Task: estimate the r²SCAN result for Y2Mo4O15 (yttrium molybdenum oxide) [P2_1/c].
Answer: shortest Mo–O distance 1.74 Å and shortest Y–O distance 2.26 Å

Q: What does r²SCAN+rVV10 give for Ba3Sr3As2P4 (11-20) [P-62m] (terminated by 2 Ba over Ba, from the bulk band edges) (remark: The ionisation energy lies outside the usual range, so it may be wrong)?
A: The E_vac − E_VBM is 1.73 eV.

Task: estimate the r²SCAN+rVV10 with HSE06 band edges result for a Te-on-Bi antisite in LaBi3Te6 (lanthanum bismuth telluride) [P2_1/m] (Wyck. 2e, frac. coords 0.96 0.25 0.7, defect's lowest-energy growth limit).
Answer: energy of defect formation with the Fermi level at the gap centre 1.65 eV

Task: estimate the r²SCAN with HSE06 band edges result for F on the O site in RbLiMoO4 (rubidium lithium molybdenum oxide) [Cc] (Wyckoff position 4a (0.24, 0.21, 0.57)).
Answer: charge-state transition level (+1/0) referenced to the VBM 3.92 eV, charge-state transition level (+1/0) under the CBM 2.22 eV, charge-state transition level (0/−1) referenced to the VBM 5.46 eV and charge-state transition level (0/−1) under the CBM 0.67 eV

Q: What does r²SCAN+rVV10 give for a (01-12) slab of Zn2GaCr3Te8 (zinc gallium chromium telluride) [R-3m] (terminated by a half layer of Cr2Te4 over Zn)?
A: The workfunction is 5.00 eV.

Task: estimate the HSE result for a Ca monovacancy in Sr5CaAl2O8F2 [Fmm2].
Answer: charge-state transition level (+1/−1) referenced to the VBM 0.62 eV, charge-state transition level (+1/−1) under the CBM 5.37 eV, charge-state transition level (−1/−2) referenced to the VBM 0.84 eV and charge-state transition level (−1/−2) under the CBM 5.16 eV

Q: What does r²SCAN with HSE06 band edges give for an As-on-Ga antisite in Ga7AlAs8 (gallium aluminum arsenide) [F-43m] (Wyckoff position 4a (0, 0, 0)) (remark: further charges may be stable)?
A: The zero-phonon energy for hole capture at a centre of charge 0 is 0.80 eV, the relaxation energy for hole capture in charge state 0 is 0.14 eV, the avg. phonon energy (h⁺ capture at q = 0) is 22 meV, the Huang–Rhys factor (lower bound) for hole capture in the 0 charge state is 6.2, the classical hole capture barrier (q = 0) is 0.79 eV and the peak emission energy E_em for hole capture at charge 0 (if radiative) is 0.66 eV.

Task: estimate the r²SCAN result for a C substitutional neighboring a S substitutional in diamond cubic Si [Fd-3m].
Answer: pairing energy (C_Si (q = 0) + S_Si (q = +1) ⇌ (C_Si–S_Si) (q = +1), energy released on pairing) 0.67 eV and pairing energy (C_Si (q = 0) + S_Si (q = 0) ⇌ (C_Si–S_Si) (q = 0), energy released on pairing) 1.05 eV